crystal  symmetry  system  functional  remark  result
In_Al point defect close to the interface of amorphous Al2O3 on amorphous In3GaZn2O8  -  2.3 Å into the amorphous Al2O3 from interface 1, at a site bonded to 4 O, Fermi level at the VBM of amorphous In3GaZn2O8, against tetragonal In and fcc Al  HSE06 hybrid DFT  one site in one model; a hybrid's energy for a metal is a doubtful reference; not checked against measurements  ΔHf (q = 0) 4.52 eV
amorphous In-Zn-O with In:Zn = 5:1  -  mean spectrum of 56 random O atoms, defect-free, 1 eV broadening, energy scale calibrated to ZnO's measured peak  r2SCAN with a full core hole  such values missed their lab check; a learned potential made the glass  O K-edge absorption onset at a cross section of 0.25 Mb 531.43 eV; O K-edge XAS centroid (528–548 eV) 538.28 eV; energy position of peak 1 of 2 in the O K-edge X-ray absorption near-edge structure 533.3 eV; energy of the 2nd of 2 maxima in the oxygen K-edge X-ray absorption spectrum 537.9 eV
pristine TiN(100)  -  I atom (bonded to Ti of the surface) of the adsorbed product of the step SiH2I2 → SiH2I* + I*, coverage 0.86 per nm²  r2SCAN ΔSCF on r2SCAN+rVV10 geometries  not checked against measurements; the program warned about the relaxation's electronic state; the product may have lower forms  BE(I 3d5/2) + Φ(adsorbate-free surface) − BE(I 3d5/2, I bonded to Si in SiH2I2 gas) -4.93 eV; I 3d5/2 BE shift, initial-state part (adsorbate-free surface WF added, reference: I bonded to Si in gas-phase SiH2I2) -2.72 eV; I 3d5/2 BE shift due to final-state effects, referenced to I bound to Si in SiH2I2 vapor (WF of the adsorbate-free surface added to the BE) -2.21 eV
α-cristobalite SiO2(101) with a single-silanol density of 4.9 nm⁻²  -  band of the antisymmetric deformation of CH3 bonded to Si (6 modes per cell) at the reacting site before the step O-SiMe3* + MoO2Cl2 → O-MoO2Cl* + SiMe3Cl (earlier: SiMe3(NMe2) binds at O-H and loses NMe2 as HNMe2), 1.6 nm² cell  DFT (PBEsol)  such values missed their lab check in r2SCAN+rVV10  intensity-weighted harmonic frequency ΣI_iω_i/ΣI_i 1388 cm^-1
a shorted capacitor of polar (Pca21) Hf0.5Zr0.5O2 (001) between Ta-ended TaN(111) electrodes  -  8 cation planes thick, ordered alloy, rock-salt TaN strained to fit the film, abrupt single-domain model, polarization counted from cubic fluorite, with 1/2 O removed for each outermost cation at its top interface, polarized toward the top interface  RPBE on r2SCAN+rVV10 geometries  not checked against measurements; an electrode reconstructed; an electrode reconstructed in the reference capacitor; includes any change in the interface's reconstruction  O extraction energy from the stoichiometric interface (μO from O2 at 0 K, no correction applied) 4.74 eV per O removed
gaseous ZnCl(OiPr)  -  name: chloro(isopropoxo)zinc  binary-encounter-Bethe (BEB) theory on Hartree-Fock orbitals with an ωB97M-V threshold  this method missed its lab check  maximum total electron ionization cross section σ_max 14.7 Å²
gas-phase adduct of MoBr4 with CH3OH preceding protonolysis to Mo(CH3O)Br3 and HBr  -  triplet  PBE0-D3(BJ)//ωB97X-D3(BJ)  not checked against measurements  enthalpy minus the summed enthalpies of the isolated reactants, all at 298 K -64.7 kJ/mol
α-quartz GeO2  P3_121, No. 152  substitutional Mg impurity at the Ge site, charge +2, spin 2, about C1 symmetry, nucleus: O with 1 Ge at 1.82 Å and 1 Mg at 2.13 Å, 3.07 Å from the atom with the most spin, mean of 3 alike  HSE06 hybrid DFT  a lower, rearranged state exists; the ground state is unsure  a_iso(¹⁷O) -12.6 MHz; anisotropic ¹⁷O hyperfine coupling constant b (A∥ = a + 2b) -33.6 MHz; ¹⁷O CQ -14.4 MHz; asymmetry parameter of the electric-field-gradient (EFG) tensor 0.69; ∫(ρ↑ − ρ↓) dV over the atom's Voronoi cell 0.924 electrons; s-orbital spin population in the atom's PAW sphere 0.013 electrons
MgZnO2  Pmc21  interstitial Li, an ordered alloy, with the pure elements as reservoirs  HSE06 hybrid DFT  a lower state may be missing; not checked against measurements  formation energy (EF = Eg/2) -1.30 eV; most stable charge state with the Fermi level at midgap 1 e; defect formation energy at the valence band maximum (q = +1) -3.23 eV
a-In–Ga–Zn–O with cation ratio In:Ga:Zn = 1:1:2  -  O atom (bonded to 3 Zn; to 1 In and 3 Zn without the defect; 2.07 Å from the defect) at an O vacancy (charge +2; the missing O was bonded to 4 Zn; nearest metals Zn at 2.2 Å, Zn at 2.5 Å, Zn at 2.6 Å, Ga at 3.3 Å and Ga at 3.6 Å)  r2SCAN meta-GGA  not checked against measurements; a learned potential made the glass; without the cell's charged background, about 0.2 eV higher per unit of positive charge; with the core hole its sign may differ  ΔEB(O 1s, initial state) with respect to the pristine-film O average -0.08 eV; initial-state O 1s core-level binding energy shift relative to the same atom in the defect-free structure 0.21 eV
a-In–Ga–Zn–O with cation ratio In:Ga:Zn = 1:4:1  -  Ga atom (bonded to 4 O; 3.84 Å from the defect) at an O vacancy (charge 0; the missing O was bonded to 2 Ga and 1 Zn; nearest metals Zn at 1.3 Å, Ga at 1.5 Å, Ga at 2.9 Å, Ga at 3.2 Å and Ga at 3.3 Å)  HSE06 on r2SCAN geometries  such values missed their lab check; a learned potential made the glass; the sign means little, as η is near 1  nuclear quadrupole coupling constant C_Q of ⁷¹Ga 12.6 MHz
MoO2/Mo(321)  -  1.11 nm² cell  rev-vdW-DF2  at best metastable in rev-vdW-DF2  work function at a coverage of 9.0 per nm² 5.78 eV; mean Bader charge per adsorbate at 9.0 per nm² -0.63 e; work function at a coverage of 10.8 per nm² 5.37 eV; mean Bader charge per adsorbate at 10.8 per nm² -0.55 e